Computed values

At the r2SCAN meta-GGA level, NbRuBi (F-43m) shows a formation energy of -0.15 eV/atom.
At the HSE06 hybrid DFT level, Ti4C2SbP (P-6m2) (remark: doubtful: it includes the strain energy of another functional's geometry) shows a formation energy of -0.99 eV/atom.
At the HSE06 hybrid DFT level, F6LiTiTl (P312, trigonal) shows a formation energy of -3.16 eV/atom.
According to DFT (PBEsol), Ag$_2$NaKTe$_2$ (P-3m1) has a formation energy of -0.56 eV/atom.
At the TPSS level, cadmium aluminum selenide (Cccm) (remark: doubtful: it includes the strain energy of another functional's geometry) shows a formation energy of -0.71 eV/atom.
According to DFT-LDA, Si$_3$N (P6$_3$22) has a formation energy of 0.52 eV/atom.
At the HSE06 hybrid DFT level, La3NiAg2 (P4/mmm) shows a formation energy of -0.24 eV/atom.
At the r2SCAN meta-GGA level, TiNbPtAl3 (Amm2) shows a formation energy of -0.70 eV/atom.
According to r²SCAN+SOC, In5PAs2Sb2 (C2/m) (remark: doubtful: it includes the strain energy of another functional's geometry) has a formation energy of -0.09 eV/atom.
According to HSE06 hybrid DFT, Cu$_3$IrTi$_4$ (P4mm) has a formation energy of -0.28 eV/atom.
At the DFT (PBEsol) level, ZnMgS$_2$ (I-42d) shows a formation energy of -1.11 eV/atom.
According to TM, Mo$_3$Nb (P4/mmm) has a formation energy of -0.08 eV/atom.
According to TM, ZrTa$_3$C$_4$ (P-6m2) has a formation energy of -0.66 eV/atom.
According to optB86b-vdW, Mg$_2$Be$_2$SeTe$_3$ (R3m) has a formation energy of -0.68 eV/atom.
At the DFT (PBEsol) level, SrAlGaSe4 (Ama2) shows a formation energy of -1.15 eV/atom.
According to MACE-MPA-0 (machine-learned potential), SnAl$_2$Ru$_3$ (P-3m1) has a formation energy of -0.46 eV/atom.
According to DFT-LDA, BiSnAu$_3$Sb (Cmcm) has a formation energy of -0.07 eV/atom.
According to r²SCAN+D3(BJ), AgGaSnO4 (I-4) has a formation energy of -1.35 eV/atom.
At the HSE06 hybrid DFT level, ZnLiSeCl (R3m) (remark: doubtful: it includes the strain energy of another functional's geometry) shows a formation energy of -1.34 eV/atom.
At the r2SCAN meta-GGA level, Zn$_2$Mg$_2$S$_3$Se (R3m) shows a formation energy of -1.28 eV/atom.
According to DFT (PBEsol), Ta2ZrCN2 (P3m1) has a formation energy of -1.16 eV/atom.
According to BEEF-vdW, FeGa2S4 (C2/m) has a formation energy of -0.61 eV/atom.
According to r2SCAN meta-GGA, Rh$_3$Co$_3$Nb$_2$ (Fmmm) has a formation energy of -0.25 eV/atom.
According to DFT-LDA, CdNiNb (F-43m) has a formation energy of 0.23 eV/atom.
At the DFT (PBEsol) level, Sn$_4$NiCo (P4/mmm) shows a formation energy of -0.19 eV/atom.
According to DFT (PBEsol), BaGeP (P-6m2) has a formation energy of -0.64 eV/atom.
At the HSE06 hybrid DFT level, NbCoCu4 (F-43m) shows a formation energy of 0.30 eV/atom.
At the r2SCAN meta-GGA level, ScZn$_3$S$_4$ (Cmmm) shows a formation energy of -1.03 eV/atom.
At the r²SCAN-L level, AgIn (P6$_3$/mmc) shows a formation energy of 0.02 eV/atom.
According to DFT-LDA, In3GaP2Sb2 (Cm) (remark: doubtful: it includes the strain energy of another functional's geometry) has a formation energy of -0.11 eV/atom.
According to PET-OMAD-S (machine-learned potential), WNb$_3$Ta$_2$ (Cmmm) has a formation energy of -0.01 eV/atom.
At the PET-OMAD-S (machine-learned potential) level, Al$_2$InAs$_3$ (Pmn2$_1$) shows a formation energy of -0.34 eV/atom.